Simulation summary

1. transition state for the gas-phase silylation reaction RuCl₄ + SiH₂Cl₂ → Ru(SiHCl₂)Cl₃ + HCl, reaction path with spin multiplicity 1: ωB97X-D3(BJ) MBO(Cl–Si) for the additional bond between reactants 1 and 2 0.14, total Hirshfeld charge of the reactant 1 fragment -0.26 e